Calculated properties

Q: What does LAK on r2SCAN geometries give for a Ga atom (bonded to 4 O; 3.86 Å from the defect) at an O vacancy with one H 4.0 Å away (charge +1; as H on metal; the missing O was bonded to 3 Ga; the metals nearest to the vacant site are Ga at 1.7 Å, Ga at 2.1 Å, Ga at 2.4 Å, Ga at 3.0 Å and Ga at 3.4 Å) in amorphous gallium zinc oxide with an atomic Ga:Zn ratio of 5:1 (remark: such values missed their lab check; a learned potential made the glass; includes a lasting rearrangement of the glass; the sign means little, as η is near 1)?
A: The gallium-71 quadrupolar coupling C_Q is -18.7 MHz.

Task: estimate the LAK on r2SCAN geometries result for a Ga atom (bonded to 4 O; 3.17 Å from the defect) at an O vacancy (charge 0; the missing O was bonded to 3 Ga; nearest metals Ga at 1.5 Å, Ga at 1.6 Å, Ga at 2.1 Å, Ga at 3.2 Å and Ga at 3.4 Å) in a-Ga$_2$O$_3$ (remark: such values missed their lab check; a learned potential made the glass).
Answer: gallium-71 quadrupolar coupling C_Q 26.5 MHz

Q: What does HSE06 on r2SCAN geometries give for a Ga atom (with a share of the trapped electrons; neighbours O at 1.84, 1.92 and 1.93 Å; nearest metal In at 2.60 Å; 3.58 Å from the defect) at interstitial H (charge -1; as a hydroxyl; nearest metals Ga at 2.4 Å, Ga at 2.5 Å, Ga at 2.6 Å, Ga at 2.6 Å and In at 2.8 Å) in amorphous indium gallium oxide with an atomic In:Ga ratio of 1:2 (remark: such values missed their lab check; a learned potential made the glass; metals trap two of the electrons, and in HSE06 such forms are almost never as stable as charge +1; includes a lasting rearrangement of the glass)?
A: The gallium-71 quadrupolar coupling C_Q is -21.7 MHz and the asymmetry parameter η of the electric field gradient tensor is 0.32.

Q: What does HSE06 on r2SCAN geometries give for a Ga atom (bonded to 5 O; 3.81 Å from the defect) at an O vacancy holding one H (charge +1; as H on metal; the missing O was bonded to 2 Ga and 1 Zn; nearest metals Ga at 1.6 Å, Zn at 1.9 Å, Ga at 2.1 Å, Zn at 3.4 Å and Zn at 3.7 Å) in amorphous gallium zinc oxide with an atomic Ga:Zn ratio of 2:1 (remark: such values missed their lab check; a learned potential made the glass)?
A: The gallium-71 quadrupolar coupling C_Q is 17.5 MHz.